{"formula": "bare tetragonal W2N(001), of the β-Mo2N type versus amorphous SiO2 with 4.1 OH per nm²", "case": "initial uptake of tricarbonyl(trimethylenemethane)ruthenium with no inhibitor, precursor at 10 Pa", "xc": "transition-state theory on rev-vdW-DF2//r2SCAN+rVV10 (no better than guessing on published processes)", "remark": "this method missed its lab check on sticking probabilities; first steps on ideal surfaces, not a film's selectivity; one patch of a glass that a learned potential made; the reference surface relaxed to a lower form; the slab has a lower form; this approach missed its lab check on selectivity; uptake on W2N(001) may be too high", "log10 of the uptake rate ratio, W2N(001) versus SiO2, 150 °C": 8.7}